DFT results

Compound & System & Method & Remark & Result \\
\hline
gaseous Mo(EtCp)H2 & name: (ethylcyclopentadienyl)dihydridomolybdenum & ωB97M-V//ωB97X-D3(BJ) & not checked against measurements & VIE 7.59 eV; adiabatic IP (cation undergoes rearrangement) 6.38 eV; vertical electron affinity 0.70 eV \\
electron-induced dipolar dissociation of gaseous GaF2Br into F⁻ and GaFBr⁺ & - & r2SCAN-D4//ωB97X-D3(BJ) & not checked against measurements & thermodynamic energy threshold E_thr at 0 K 10.32 eV \\